Calculated properties

[scalar-relativistic Hartree-Fock] an isolated pair of neutral Sc and La atoms, lowest electronic state found, relative to the separate atoms (remark: not checked against measurements): E_int at R = 2.2 Å = 2.837 eV, E_int at R = 2.4 Å = 1.569 eV
[r²SCAN+rVV10+SOC] substitutional defect Mn_Mo in an unsupported 2H-MoSe₂ sheet one monolayer thick (remark: such values missed their lab check): ε(2-/-) − E_v = 1.98 eV, E_c − ε(2-/-) = -0.52 eV, (-1/-2) charge transition level relative to the vacuum level = -3.50 eV
[r²SCAN with semicore states] amorphous In-Ga oxide (In:Ga = 1:1), O atom (bonded to 3 Ga at 1.84 to 2.07 Å), defect-free, quenched sample 1 (remark: such values missed their lab check; a learned potential made the glass): ¹⁷O quadrupolar coupling constant C_Q = 4.65 MHz
[HSE06-D3//r²SCAN+rVV10] MoF6 adsorbed on β-Si3N4(0001) with 6.0 NH2 and 6.0 NH per nm², coverage 0.67 per nm², reacted: split into MoNH2F5 (with NH2 from the surface, unbound) and F (on Si), 1 Mo-F bond opened (remark: not checked against measurements; other products may be lower): adsorption energy of the reacted state relative to the gas-phase molecule (negative if exothermic) = -1.57 eV
[CCSD(T)//PBE0-D3(BJ)] gas-phase reaction MnCl(CO)5 → MnCl(CO)4 + CO: bond dissociation enthalpy (BDE) at 298 K = 114.2 kJ mol⁻¹
[r²SCAN with HSE06 band edges] monoclinic HfO2 in P21/c, Si on O's site, on the 4e site with 3 Hf + 1 O neighbours at a mean 2.19 Å, in the growth that favours it most, with chemical potentials relative to the elements of 0 eV for Si and -4.85 eV for O (remark: not checked against measurements): formation energy (charge -3, Fermi level at VBM) = 20.19 eV, formation energy (charge -4, Fermi level at VBM) = 25.65 eV
[rev-vdW-DF2//r²SCAN+rVV10] Si(111), with one H on each top Si atom, etch step (*Si)GeCl3 + HF(g) → *SiH + GeCl3F(g) (HF breaking the last Ge-Si back bond), 1.15 nm² cell (remark: not checked against measurements): energy of adsorption before the reaction step (negative if bound) = -0.24 eV, reaction energy from the separated reactants to the separated products = 0.40 eV, reaction energy to the adsorbed products, referenced to the separated reactants, excluding desorption = 0.15 eV, E_des(product) = 0.24 eV
[r2SCAN] ZrO₂ in the monoclinic P21/c phase with cation-site fractions of 6.25% La and 6.25% Y and a compensating O-site vacancy fraction of 3.12%, stress-free, one quasi-random Zr28La2Y2O62 cell (remark: not checked against measurements; the polar phase is strongly distorted): ΔE relative to the polar Pca2_1 phase = -16.6 meV per formula unit
[r²SCAN on r²SCAN+rVV10 geometries] α-cristobalite SiO₂(101) slab with single (Q3) silanols at a coverage of 4.9 nm⁻², C atom (in a molecule with no bond to the surface; bonded to 3 H and C; one of 2 alike) of intact adsorbed iPrOH, coverage 0.61 per nm²: Bader atomic charge q(C) in the electronic ground state = 0.09 e, Bader charge on C in the core-hole state, including the charge of the hole = -1.11 e, ΔN_Bader of the adsorbate (core-hole state minus ground state, overestimates charge transfer) = 0.05, spread of initial-state C 1s binding-energy shifts over like sites (maximum minus minimum) = 0.06 eV
[RPBE//rev-vdW-DF2] CH₃O* adlayer on C49-TiSi₂(021) (Si termination, a < c < b), 1.36 nm² cell (remark: not checked against measurements; the surface itself rearranges): adlayer formation energy per adsorbate at 8.8 nm⁻², from CH₄(g), H₂O(g) and H₂(g) = 0.95 eV, adlayer formation energy per adsorbate at 9.6 nm⁻², from CH₄(g), H₂O(g) and H₂(g) = 1.03 eV
[r2SCAN] polar Pca2₁ phase of Hf₀.₅Zr₀.₅O₂ with 12.5 cat.% In and compensating vacancies on 3.12% of O sites, stress-free, one quasi-random Hf14Zr14In4O62 cell, single domain, axis 1 the long one and 3 along the polarization as counted from fluorite (remark: not checked against measurements): piezoelectric charge constant d31 = -1.6 pm/V, piezoelectric charge constant d32 = -3.3 pm/V, piezoelectric charge constant d15 = -0.3 pm/V, piezoelectric charge constant d24 = 9.2 pm/V
[r²SCAN+rVV10] 3-layer stack of BN in Ab Bc Ab stacking, sites lettered from the bottom, anions in capitals, in an applied vertical field D/ε0, positive upward, atoms held fixed, steps are vacuum above minus below, without the applied field's own drop (remark: not checked against measurements): potential step under an external out-of-plane electric field of 2 V/nm = 1234.8 mV